r²SCAN+rVV10 run on AmCl₆Rb₂ (No. 87) finished: electron mass (along c) = 8.2 m_e
r2SCAN meta-GGA run on H₃PtSr (No. 15) finished: electron mass (along b) = 0.33 m_e, electron mass (at 7° from the normal to the ab plane) = 0.40 m_e, electron mass (at 7° from a) = 0.74 m_e
r2SCAN meta-GGA run on CdCsF₆Rh (No. 74) finished: electron mass (along a) = 0.70 m_e, electron mass (along c) = 18 m_e, electron mass (along b) = 21 m_e
r²SCAN+rVV10 run on BaBr₉Cs₃Sr₂ (No. 164) finished: electron mass (in the ab plane) = 0.43 m_e, electron mass (along c) = 0.39 m_e
r²SCAN+rVV10 run on Ba₅In₄Se₇Te₄ (No. 44) finished: electron mass (along a) = 0.14 m_e, electron mass (along b) = 0.35 m_e, electron mass (along c) = 0.38 m_e
r²SCAN+rVV10 run on C₁₁H₁₇NO₄ (No. 9) finished: electron mass (at 23° from the normal to the bc plane) = 5.5 m_e, electron mass (at 6° from [10−1]) = 17 m_e
r²SCAN+rVV10 run on GeS₄Sr₂ (No. 62) finished: electron mass (along c) = 0.75 m_e, electron mass (along b) = 0.78 m_e, electron mass (along a) = 12 m_e
r²SCAN+rVV10 run on Cl₂IK₇O₂ (No. 139) finished: electron mass (in the ab plane) = 0.49 m_e, electron mass (along c) = 0.71 m_e
r²SCAN+rVV10 run on Cl₈Cs₃Hg₂Na (No. 164) finished: electron mass (in the ab plane) = 0.55 m_e, electron mass (along c) = 0.69 m_e
r2SCAN meta-GGA run on Ba2(O2)F2 (P21/c) finished: electron mass (at 2° from [101]) = 0.85 m_e, electron mass (along b) = 1.0 m_e, electron mass (at 4° from [10−1]) = 2.1 m_e
r2SCAN meta-GGA run on Rb5SbO5 (C2) finished: electron mass (at 4° from c) = 0.41 m_e, electron mass (at 4° from the normal to the bc plane) = 0.42 m_e, electron mass (along b) = 0.50 m_e
r²SCAN+rVV10 run on Ag₂CuTaTe₄ (No. 111) finished: electron mass (in the ab plane) = 1.2 m_e, electron mass (along c) = 0.84 m_e
r²SCAN+rVV10 run on AsMgPSn (No. 24) finished: electron mass (along c) = 0.14 m_e, electron mass (along a) = 0.14 m_e, electron mass (along b) = 0.14 m_e
r²SCAN+rVV10 run on K2MgCl4 (I4/mmm) finished: electron mass (in the ab plane) = 0.42 m_e, electron mass (along c) = 0.45 m_e
r2SCAN meta-GGA run on H₃Li₄MgN₃ (No. 44) finished: electron mass (along a) = 0.38 m_e, electron mass (along b) = 0.52 m_e, electron mass (along c) = 0.54 m_e
r²SCAN+rVV10 run on YICl2 (C2/m) finished: electron mass (along [101]) = 0.76 m_e, electron mass (along b) = 0.81 m_e, electron mass (at 3° from [10−1]) = 2.5 m_e